Within r²SCAN, a neutral Co vacancy (V$_\text{Co}$) (site 1 of 2) in IrCo$_{2}$Ni (I$\bar{4}$m2) (32-site supercell, all Δμ = 0 relative to the elemental phases) is found to have an E$_{f}$ of 1.86 eV.
A neutral F vacancy (Vac$_\text{F}$) in ZrVO$_{4}$F (C2/m) (28-site supercell, all Δμ = 0 relative to the elemental phases) was studied in HSE06 (remark: doubtful: it includes the strain energy of another functional's geometry), where its E$_{f}$ equals 3.94 eV.
Within rVV10, a neutral Y antisite on the Ag site (Y$_\text{Ag}$) in YAgS$_{2}$ (P3m1) (36-site supercell, all Δμ = 0 relative to the elemental phases) (remark: doubtful: it includes the strain energy of another functional's geometry) is found to have an E$_{f}$ of -1.06 eV.
Within HSE06, a neutral In vacancy (V$_\text{In}$) in La$_{3}$In$_{4}$Ge (I4/mcm) (32-site supercell, all Δμ = 0 relative to the elemental phases) (remark: doubtful: it includes the strain energy of another functional's geometry) is found to have an E$_{f}$ of 1.39 eV.
Within r2SCAN+D3(BJ)-ATM, a neutral Cd interstitial in Cd5ZnS3Se3 (Pm) (24-atom cell, from the pure elements) is found to have an E$_{f}$ of 2.75 eV.
A neutral Sr vacancy (V$_\text{Sr}$) (8-fold site) in Sr$_{2}$Ti$_{2}$O$_{5}$ (P4/mmm) (36-site supercell, all Δμ = 0 relative to the elemental phases) was studied in PBEsol, where its E$_{f}$ equals 3.45 eV.
Within PBEsol, a neutral H interstitial defect (H$_\text{i}$) in Sc$_{4}$CSb$_{2}$ (I4/mmm) (35-site supercell, all Δμ = 0 relative to the elemental phases) is found to have an E$_{f}$ of 0.22 eV.
A neutral Sc vacancy (V$_\text{Sc}$) in ScRu$_{2}$P$_{2}$ (I4/mmm) (25-site supercell, all Δμ = 0 relative to the elemental phases) was studied in r²SCAN, where its E$_{f}$ equals 3.07 eV.
Within optB86b-vdW, a neutral Al vacancy in TaPtAl (F-43m) (24-atom cell, from the pure elements) (remark: doubtful: it includes the strain energy of another functional's geometry) is found to have an E$_{f}$ of 4.11 eV.
Within r2SCAN+SOC, neutral interstitial Ga (Ga$_\text{i}$) in Ti$_{3}$GaC (Pm$\bar{3}$m) (40-site supercell, all Δμ = 0 relative to the elemental phases) is found to have an E$_{f}$ of 4.01 eV.
A neutral P antisite on the As site (P$_\text{As}$) (next to 5 Al and 1 Ga) in GaAl$_{6}$P$_{3}$As$_{4}$ (P$\bar{1}$) (28-site supercell, all Δμ = 0 relative to the elemental phases) was studied in LDA (remark: doubtful: it includes the strain energy of another functional's geometry), where its E$_{f}$ equals -0.16 eV.
Within AM05, a neutral P antisite on the As site (P$_\text{As}$) (next to 4 In) in In$_{7}$AlP$_{4}$As$_{4}$ (Cmm2) (32-site supercell, all Δμ = 0 relative to the elemental phases) (remark: doubtful: it includes the strain energy of another functional's geometry) is found to have an E$_{f}$ of -0.01 eV.
A neutral Ru-on-V antisite (next to 2 Ru and 6 V) in V7Ru (Im-3m) (32-atom cell, Ru-rich) was studied in r2SCAN-L (remark: doubtful: it includes the strain energy of another functional's geometry), where its E$_{f}$ equals -0.94 eV.
A neutral Ga vacancy (V$_\text{Ga}$) (next to 8 Ta) in Ta$_{6}$Ga$_{5}$ (P6$_{3}$/mmc) (in the tantalum-rich limit, using a cell of 44 atoms) was studied in PET-OMAD-S (machine-learned potential), where its E$_{f}$ equals 2.47 eV.
A neutral vanadium antisite on the Mo site (next to 1 V and 7 W) in VW$_{5}$Mo$_{6}$ (Immm) (24-site supercell, all Δμ = 0 relative to the elemental phases) was studied in r²SCAN, where its E$_{f}$ equals -0.27 eV.
Within SOGGA11, a neutral Ir vacancy (V$_\text{Ir}$) in SrCa$_{2}$Ir (Cmcm) (24-site supercell, all Δμ = 0 relative to the elemental phases) (remark: doubtful: it includes the strain energy of another functional's geometry) is found to have an E$_{f}$ of 1.07 eV.
A neutral Au vacancy (V$_\text{Au}$) in BaAuCu (P$\bar{6}$m2) (24-site supercell, all Δμ = 0 relative to the elemental phases) was studied in SCAN+rVV10 (remark: doubtful: it includes the strain energy of another functional's geometry), where its E$_{f}$ equals 1.88 eV.
Within HSE06, a neutral Cu vacancy (next to 8 Al and 3 Pt) in PtNiCu2Al6 (P3m1) (30-atom cell, from the pure elements) (remark: doubtful: it includes the strain energy of another functional's geometry) is found to have an E$_{f}$ of 0.75 eV.
Neutral interstitial Se (Se$_\text{i}$) in CsKSeF$_{6}$ (P312) (27-site supercell, all Δμ = 0 relative to the elemental phases) was studied in r²SCAN, where its E$_{f}$ equals 2.62 eV.
A neutral P antisite on the In site (P$_\text{In}$) (site 2 of 3) in In$_{7}$GaP$_{8}$ (Fmm2) (32-site supercell, all Δμ = 0 relative to the elemental phases) was studied in HSE06, where its E$_{f}$ equals 2.86 eV.
Within r²SCAN, a neutral Te vacancy (site 2 of 2) in Pt3SeTe5 (P31m) (27-atom cell, from the pure elements) is found to have an E$_{f}$ of 1.67 eV.
Within PBEsol, a neutral Cr-on-V antisite in TiVCrMn (F-43m) (32-atom cell, from the pure elements) is found to have an E$_{f}$ of 0.14 eV.
Within PBEsol, a neutral N vacancy (V$_\text{N}$) (site 4 of 4) in Hf$_{2}$Zr$_{5}$C$_{3}$N$_{4}$ (Cm) (42-site supercell, all Δμ = 0 relative to the elemental phases) is found to have an E$_{f}$ of 3.12 eV.
A neutral Zn vacancy (V$_\text{Zn}$) in Cd$_{2}$ZnTe$_{3}$ (P1) (36-site supercell, all Δμ = 0 relative to the elemental phases) was studied in PET-OMAD-S (machine-learned potential), where its E$_{f}$ equals 1.99 eV.
A neutral He interstitial defect (He$_\text{i}$) in LaTiO$_{3}$ (R$\bar{3}$c) (30-site supercell, all Δμ = 0 relative to the elemental phases) was studied in BEEF-vdW (remark: doubtful: it includes the strain energy of another functional's geometry), where its E$_{f}$ equals 2.41 eV.
A neutral S vacancy (V$_\text{S}$) (site 1 of 4) in Cd$_{4}$SnS$_{4}$Se (Cm) (30-site supercell, all Δμ = 0 relative to the elemental phases) was studied in r²SCAN, where its E$_{f}$ equals 2.96 eV.
A neutral S vacancy (V$_\text{S}$) (site 2 of 5) in Cd$_{6}$HgS$_{5}$Se$_{2}$ (R3m) (42-site supercell, all Δμ = 0 relative to the elemental phases) was studied in LDA (remark: doubtful: it includes the strain energy of another functional's geometry), where its E$_{f}$ equals 3.24 eV.
A neutral Hf vacancy (11-fold site) in Hf2Ge (P-62m) (27-atom cell, Ge-rich) was studied in HSE06 (remark: doubtful: it includes the strain energy of another functional's geometry), where its E$_{f}$ equals 2.92 eV.
Within r2SCAN+D3(BJ), a neutral H interstitial defect (H$_\text{i}$) in NaBe$_{4}$As$_{3}$ (P4/mmm) (64-site supercell, all Δμ = 0 relative to the elemental phases) (remark: doubtful: it includes the strain energy of another functional's geometry) is found to have an E$_{f}$ of 2.34 eV.
Within MACE-MPA-0 (machine-learned potential), a neutral C antisite on the N site (C$_\text{N}$) (site 2 of 3) in Hf$_{2}$Mo$_{4}$CN$_{5}$ (C2) (36-site supercell, all Δμ = 0 relative to the elemental phases) is found to have an E$_{f}$ of 1.00 eV.
Neutral interstitial Te (Te$_\text{i}$) in Pt$_{5}$Se$_{9}$Te (P3m1) (45-site supercell, all Δμ = 0 relative to the elemental phases) was studied in r²SCAN (remark: doubtful: it includes the strain energy of another functional's geometry), where its E$_{f}$ equals 2.36 eV.
A neutral Nb vacancy (V$_\text{Nb}$) (next to 3 Nb and 5 W) in Nb$_{11}$W$_{5}$ (Pm$\bar{3}$m) (in the tungsten-rich limit, using a cell of 32 atoms) was studied in PBEsol, where its E$_{f}$ equals 3.97 eV.